Within HISS, oxygen interstitial near the heterointerface of an amorphous HfO2 film on amorphous In2O3 (6.9 Å from interface 1 in a-In2O3, bonded to 2 O for q = +2 and to 4 In for q = -2) (remark: one site in one model; one charge is only metastable; the glass itself may hold the carrier; its depth differs with its charge; the same calculation in HSE06 missed its lab check) is found to have a transition level above valence band of amorphous In2O3 (0/-1) of 3.28 eV.